Calculated properties

Compound & Symmetry & Functional & Onset of strong absorption (10 per μm) [eV] & Reflectance at 589 nm [%] & Refractive index at 589 nm & Extinction coefficient at 589 nm & Refractive index at 193 nm & Extinction coefficient at 193 nm \\
\hline
Al3PAs2 & I-4m2 & PBEsol & 2.798 & 31.64 & 3.571 & 0.008 & 1.088 & 2.655 \\